Task: estimate the r2SCAN result for TaAu4 intermetallic [I4/mmm].
Answer: density of states at the Fermi level 0.40 per eV per atom